When a 5-layer stack of MoS2 in AbA BcB CbC AcA CaC stacking (sites lettered from the bottom, anions in capitals) is calculated with optB86b-vdW (remark: not checked against measurements), the lattice parameter fixed to that of the isolated monolayer is 3.161 Å, the interlayer binding energy per van der Waals gap is 25.29 meV Å⁻², the electrostatic potential of the top vacuum region relative to the bottom one is -0.1 mV and the OOP 2D polarization (positive when pointing up) is -0.001 pC/m.